Simulation summary

Ga at the [1̄11] Σ13 (431) symmetric tilt grain boundary in bcc Mo, substituting for Mo 3.5 Å from the boundary plane, one solute atom per 1.01 nm²
functional: r²SCAN
remark: this method missed its lab check
solute segregation energy, referenced to a substitutional site in bulk Mo (negative values favour segregation): 0.21 eV